Simulation summary

- Ca4 O3 [#164]: r²SCAN total magnetic moment per atom 0.0 μB per atom
- BiAlTe2 [P21/m], no spin: r2SCAN+rVV10 density 5.58 g/cm^3, cohesive energy Ec 3.10 eV per atom, N(EF) 0.025 per eV per atom
- Hf1 O6 Sn2 [#60]: r2SCAN+rVV10 volume per atom 12 A^3/atom
- Ca1 F5 Tl1 [#15]: r2SCAN+rVV10 density 4.74 g/cm^3, formation energy ΔEcp relative to the most competing phases 90 meV/atom, cohesive energy Ec 4.21 eV per atom
- AgFeO(SeO3) [P-1]: r2SCAN+U+rVV10 volume per atom 13 A^3/atom
- Li1 Na1 S1 [#129]: r2SCAN+rVV10 modulus of rigidity 27 GPa, Young's modulus (Y) 66 GPa
- Al2 Cr3 Ge1 [#164], (01-12) slab: r²SCAN workfunction 4.5 eV
- Co4 K1 O8 [#87], j: 1.25, double counting: following, bands: r2scan, kelvin: 600: r2SCAN+DMFT at 600 K with J = 1.25 eV, paramagnetic DMFT bandgap Eg in the PM phase 0.0 eV, maximum persistent local moment μ_loc (one Cartesian component, paramagnetic DMFT) 0.54 μB, largest equal-time local moment ⟨m_z²⟩^(1/2) from dynamical mean-field theory (DMFT) 1.46 μB
- La2 Mo1 O6 [#2], (110) slab: r²SCAN (remark: perhaps lowered by a distortion) surface formation energy 0.4 J m-2
- Ag1 As1 In1 O5 [#15]: r2SCAN+rVV10 volume per atom 14 A^3/atom
- N1 Ni1 Ti5 [#63]: r²SCAN density 5.15 g/cm^3, formation energy ΔEcp relative to the most competing phases 63 meV/atom, cohesive energy Ec 5.39 eV per atom, N(EF) 0.93 per eV per atom
- Co1 Cr1 Ir1 Pd1 Pt1 Zn3 [#129]: r²SCAN density 12.18 g/cm^3, formation energy ΔEcp relative to the most competing phases 155 meV/atom, cohesive energy Ec 3.94 eV per atom